Calculated properties

- SiH3I_ads → SiH3_ads + I_ads on silicon-terminated Mo5Si3(110): harmonic transition-state theory on optB88-vdW//rev-vdW-DF2 (remark: the same calculation in rev-vdW-DF2 missed its lab check on barriers; it probably has a faster way to split; only an estimate, as no saddle converged) decadic logarithm of the forward rate coefficient in s⁻¹ at 200 °C 8.8, decadic logarithm of the forward rate coefficient in s⁻¹ at 300 °C 9.4, decadic logarithm of the forward rate coefficient in s⁻¹ at 400 °C 9.8, log₁₀(k_−1/s⁻¹), reverse step, per site with θ = 1 for each reacting adsorbate, T = 300 °C -1.6, log10 γ at 300 °C, γ = reaction probability per gas-surface collision 0.0
- beta-Ga2O3, H-Ca pair (H_i–Ca_Ga), charge +1, spin 1/2, on the Ga site with 6 O at a mean 2.00 Å, about C1 symmetry, nucleus: Ca with 6 O at 2.14 to 2.31 Å, part of the defect, 2.31 Å from the atom with the most spin: PBEsol on HSE06 geometries (remark: the isotropic part lacks core polarization) a_iso for calcium-43 2.19 MHz, anisotropic ⁴³Ca hyperfine constant b (A∥ = a + 2b) -0.24 MHz
- aluminum nitride AlN (P63mc), O substituting for N at a c-type threading screw dislocation (TSD), screw dislocation, b = [0001], line parallel to b, lowest-energy core configuration found, 1 defect per 10.0 Å of dislocation length: r2SCAN (remark: this method missed its lab check in Si) Eb to the dislocation (Eb > 0 attractive), EF − E_VBM = 1.18 eV 1.60 eV, Eb to the dislocation (Eb > 0 attractive), EF − E_VBM = 3.33 eV 2.61 eV
- bare Mo(110) surface, F atom (bonded to Ta, and to Mo of the surface; one of 3 alike) of intact adsorbed TaF5, coverage = 0.89/nm2: r2SCAN ΔSCF on r2SCAN+rVV10 geometries (remark: its lab check passed, but had no case like this; partly dissociated, with a bond stretched by over 18%) F 1s binding energy (referenced to the Fermi level, calibrated to one measured line) 684.95 eV
- NH3-facilitated water attack on cluster-modeled SiGe (SiH2(OH)-GeH3) with Si-Ge bond rupture in an aqueous medium, 3 extra explicit H2O, [etchant] = 1 M, associative pathway: ωB97M-V/C-PCM//B3LYP-D4 (remark: this method missed its lab check; ωB97M-V's barriers for Ge and SiGe are far above those from measured etch rates) Gibbs free energy barrier at 25 °C (largest rise from the reactants or any preceding minimum) 52.5 kJ mol⁻¹, log10 k (Eyring, per bond, k in s⁻¹, 25 °C, 1 M etchant) 3.6
- SiH3Cl* dissociation to SiH2Cl* and H* on the Co/Si-terminated CoSi(100) surface at a preadsorbed CH2CHCH2 coverage of 3.4 nm⁻², cell cross-section 1.17 nm^2: r2SCAN+rVV10//rev-vdW-DF2 (remark: not checked against measurements; the layer rearranges into a higher form than its reference, and a lower one may exist; it may split as it lands; the slab's lower magnetic state isn't used) reaction energy at infinite separation of the adsorbed species -0.71 eV
- the gas-phase insertion MoO2Br2 + SiHCl → MoO2(SiHBrCl)Br: transition-state theory with Eckart tunneling on PBE0-D3(BJ)//ωB97X-D3(BJ) (remark: the same calculation in ωB97M-V missed its lab check on rates; in ωB97M-V at 300 °C it's limited by collisions, so only an upper bound; overstated, as the saddle lies below the reactants; may be far slower at low pressure) log₁₀ of the rate coefficient in cm³ molecule⁻¹ s⁻¹ at 100 °C in the high-pressure limit -9.5, log₁₀ of the rate coefficient in cm³ molecule⁻¹ s⁻¹ at 200 °C in the high-pressure limit -9.5, log₁₀ of the rate coefficient in cm³ molecule⁻¹ s⁻¹ at 300 °C in the high-pressure limit -9.4, log₁₀ of the rate coefficient in cm³ molecule⁻¹ s⁻¹ at 400 °C in the high-pressure limit -9.4
- solid MnSn(CO)5Cl3, molecular crystal, space group P21/c, 8 formula units per primitive cell: rev-vdW-DF2 (remark: this method missed its lab check on differences between like compounds; probably too high, as the crystal has no thermal expansion or disorder; a very soft mode may overstate the entropy and pressure) Δ_subS at 298 K and 1 bar 221 J/(mol K)
- argutite (GeO2), Os incorporated on the Ge sublattice, total magnetic moment 0 μB for q = +2 and 1 μB for q = +1: DD-r2SCAN + one-dimensional multiphonon theory with HSE06 coupling (remark: a lower electronic state was found; other routes probably dominate; such values missed their lab check badly, and real capture can be far faster) direct MPE hole capture cross section at 300 K (initial charge +1) 2.5e-23 cm²
- interstitial H near the amorphous SiO2/β-Ga2O3(010) interface, depth of 0.6 Å in amorphous SiO2 from interface 2, 1 O neighbor(s) in charge state +1, 1 Ga neighbor(s) in charge state -1: HSE06 (remark: one site in one model) total spin magnetisation in charge state +1 0.00 μB, shortest interatomic distance from the H atom to a bonded neighbour, O, charge state +1 1.004 angstrom, atomic charge of H in the intrinsic atomic orbital basis, charge state +1 0.39 e
- indium nitride InN, Rh incorporated on the In sublattice: r2SCAN with HSE06 band edges (remark: this method missed its lab check) highest stable defect charge state 2 e, lowest stable charge state q 0.00 e
- (0001) surface of α-quartz (SiO2) with 9.7 geminal silanol groups per nm², surface O atom (bonded to Si; accepting 2 H bonds from O; 0.2 Å below the adsorbate-free surface's top heavy atom) beside reacted Al(NMe2)3 (turned into C6H20AlN3 (with H2 from the slab, on O)), coverage = 0.70/nm2: r2SCAN+rVV10 (remark: other products may be lower) r(O-Si) 1.58 angstrom, shortest H···acceptor distance among hydrogen bonds accepted from O 1.34 angstrom
- fluorinated monoclinic ZrO2(-111), with 18.0 F per nm², reaction Zr* + N2H4(g) → Zr(N2H4)* at a top Zr atom (originally bonded to 6 F; already out on the surface, 6.4 Å from its lattice site), in a rebuilt form of the surface, 1.33 nm² cell: HSE06-D3(BJ)//r2SCAN+rVV10 (remark: not checked against measurements; a state may be metastable; includes a rearrangement of the surface; the surface has many rebuilt forms, and lower ones may exist; the surface is metastable, as it has a lower form) reaction energy of ligand uptake -1.31 eV
- GaN(10-10) with 2.0 × 10¹⁴ NH2 cm⁻² replaced by F, starting from one NH2 per top Ga and one H per top N, reaction NH2(surface) + 1/2 F2(g) → F(surface) + 1/2 N2(g) + H2(g), 0.99 nm^2 surface supercell: rev-vdW-DF2//r2SCAN+rVV10 (remark: not checked against measurements) mean ΔE_rxn from zero up to this coverage -2.78 eV
- gaseous MoCl3(NMe2), name: trichloro(dimethylamido)molybdenum: binary-encounter-Bethe (BEB) theory on G0W0 levels//ωB97X-D3(BJ) (remark: not checked against measurements) 70 eV total electron ionisation (EI) cross-section 24.0 Å², 100 eV total electron ionisation (EI) cross-section 23.1 Å², 200 eV total electron ionisation (EI) cross-section 18.1 Å², 500 eV total electron ionisation (EI) cross-section 10.5 Å², 1000 eV total electron ionisation (EI) cross-section 6.31 Å²
- thermal ALD of TiSi on Si-terminated TiSi(210) (axes b < c < a) from Ti(N(CH3)2)4, then SiH2Cl2, doses: 10 Pa for 2 s then 100 Pa for 10 s, with 5 s purges: a mean-field microkinetic model on rev-vdW-DF2 (worse than guessing on published processes) (remark: this model missed its lab check; growth from the precursor alone may be false; the model has no sink for the precursor's carbon, so any that stays limits growth; some by-products' volatility is assumed; saturation is unsure, as dense layers rebuild the surface; no growth of TiSi, with solid SiC favoured; that may be false, as this functional puts deposition too far uphill) net Si GPC at 100 °C 0.00 atoms/nm², net Ti GPC at 100 °C 0.00 atoms/nm²
- gas-phase ion-pair formation e⁻ + WCp(CO) → WCp⁻ + CO⁺ + e⁻: CCSD(T)//ωB97X-D3(BJ) (remark: not checked against measurements; a ground state's spin is unsure) thermochemical threshold Eth(0 K) 15.17 eV
- diffusion of the pair of substitutional S and a vacancy on Si sites along the coincidence interface of C54 TiSi2(001) with Ru(0001), matched at 1:3 surface cells, rotated by 29.9°, Ru strained by 2% and 1.4%, with a the shortest axis and c the longest: r2SCAN (remark: this method missed its lab check; an idealized interface) migration barrier along [110] 0.44 eV, in-plane hopping barrier perpendicular to [110] 0.44 eV, excess migration barrier over bulk for the easiest direction -0.45 eV, migration barrier in the easiest direction minus the bulk's, plus the segregation energy -0.76 eV
- wurtzite AlN with Sr on 8.33% of the cation sites and Si on 8.33% of the cation sites, stress-free, one quasi-random Al40Sr4Si4N48 cell, uniform polarization reversal through the layered hexagonal structure: PBEsol (remark: the same calculation in r2SCAN+rVV10 missed its lab check; real films switch at far lower fields) intrinsic coercive field from the maximum slope of the switching path, forward 32.8 MV/cm, homogeneous-switching coercive field from the path's steepest slope, backward 33.3 MV/cm
- amorphous indium-gallium oxide (1:2 In:Ga), O atom (bonded to 2 In and 1 Ga; 3.10 Å from the defect) (the lower in shift of 2 such) at an O vacancy holding one H (charge -1; as H on metal; the missing O was bonded to 1 In and 2 Ga; nearest metals Ga at 1.8 Å, In at 2.1 Å, Ga at 2.4 Å, In at 3.0 Å and Ga at 3.6 Å): r2SCAN (remark: not checked against measurements; a learned potential made the glass; it may ionize in a larger cell; metals trap two of the electrons, and in HSE06 such forms are almost never as stable as charge +1; without the cell's charged background, about 0.2 eV higher per unit of positive charge; with the core hole its sign may differ) initial-state O 1s core-level shift (CLS) from the mean O binding energy in the defect-free film -0.45 eV, initial-state oxygen 1s core-electron binding energy minus that of the same atom without the defect -0.19 eV
- indium phosphide InP, P-Cd pair (P_In–Cd_In), charge -1, atom: P with 3 P at 2.21 to 2.26 Å, part of the defect: PBEsol ΔSCF on r2SCAN geometries (remark: such values missed their lab check, which had only other elements; one k-point can split like atoms by about 0.3 eV) P 2p core-level binding energy shift from the defect-free crystal 1.20 eV
- ferroelectric orthorhombic HfO2, La-C pair (La_Hf–C_O), charge 0, spin 1/2, on the O site with 4 Hf at a mean 2.18 Å, about C1 symmetry, nucleus: O with 1 C at 1.41 Å and 3 Hf at 2.27 to 2.32 Å, 1.41 Å from the atom with the most spin: HSE06 (remark: the electron may be partly the host's own) spin-up minus spin-down p occupation in the atom's PAW sphere 0.099 electrons
- amorphous In-Ga-Zn oxide (In:Ga:Zn = 3:2:1), O atom (of a hydroxyl; neighbours Ga at 1.95 Å (which has 4 O), In at 2.20 Å (5 O), In at 2.35 Å (6 O); H at 0.990 Å; 0.99 Å from the defect) at interstitial H (charge +1; as a hydroxyl; nearest metals Ga at 2.4 Å, In at 2.5 Å, In at 2.8 Å, In at 2.9 Å and In at 3.0 Å): r2SCAN with a full core hole (remark: such values missed their lab check; a learned potential made the glass) oxygen K-edge absorption threshold shift ΔE relative to the same atom in the absence of the defect 2.01 eV, defect-induced shift of the same atom's O K-edge absorption centroid 1.01 eV
- single free-standing layer of hexagonal BN, one impact of a neutral 25 eV Ne atom, incident along the normal, aimed at a point 0.1 Å from the highest B atom, on a line that passes 0.10 Å from B at the top and 1.38 Å from N at the top, slab at 0 K, at the moment of the greatest force on the projectile: RPBE on r2SCAN geometries (remark: not checked against measurements; one trajectory, not a mean) relative potential energy (reference: substrate at rest, projectile far from the surface) 15.87 eV